First-principles data

At the r²SCAN level, rhombohedral Ba6IrF (No. 148) shows an electron spin polarisation at εF of -27 %.

At the r2SCAN+rVV10 level, K8PuO6 (R-3) shows an electron spin polarisation at εF of 96 %.

According to r²SCAN, orthorhombic RbCuUS3 (No. 63) has an electron spin polarisation at εF of 100 %.

At the r²SCAN level, AgInMo2O8 (C2) shows an electron spin polarisation at εF of -48 %.

At the r2SCAN+rVV10 level, Tl3CeSb2S6 (C2/m) shows an electron spin polarisation at εF of 100 %.

At the r²SCAN level, trigonal Ba6AuP (No. 163) shows an electron spin polarisation at εF of -24 %.